Simulation summary

Calculations on Nd2Br5 in P21/m with r²SCAN+rVV10 yield a m*_DOS (electrons) of 2.2 m₀, an effective density of states at the conduction band edge at 300 K of 8.2e+19 cm⁻³, an energy distance to the next-lowest conduction band with the same spin orientation of 0.00 eV, a hole effective mass of 9.1 m₀, a density-of-states mass md* for holes of 8.7 m₀ and a valence band effective density of states Nv at 300 K of 6.5e+20 cm⁻³.
With r²SCAN+rVV10, we obtain for C₁₀H₁₆F₆N₁₀O₂Si in P-1 a m*_DOS (electrons) of 8.7 m₀, an effective density of states at the conduction band edge at 300 K of 6.4e+20 cm⁻³, an energy distance from the lowest conduction band to the next of 0.05 eV, a hole effective mass of 6.7 m₀, a density-of-states mass md* for holes of 7.5 m₀ and a valence band effective density of states Nv at 300 K of 5.1e+20 cm⁻³.
Calculations on BaSnO3 in R-3m with r²SCAN yield a m*_DOS (electrons) of 0.34 m₀, an effective density of states at the conduction band edge at 300 K of 4.9e+18 cm⁻³, an energy distance from the lowest conduction band to the next of 2.16 eV, a hole effective mass of 2.3 m₀, a density-of-states mass md* for holes of 5.9 m₀ and a valence band effective density of states Nv at 300 K of 3.6e+20 cm⁻³.
Calculations on tetragonal tungsten bronze K₂CeTa₅O₁₅ with r²SCAN+U yield a m*_DOS (electrons) of 2.4 m₀, an effective density of states at the conduction band edge at 300 K of 9.6e+19 cm⁻³, an energy distance to the next-lowest conduction band with the same spin orientation of 0.00 eV, a spin splitting between the conduction band edges of 0.01 eV, a hole effective mass of 47 m₀ and a density-of-states mass md* for holes of 12 m₀.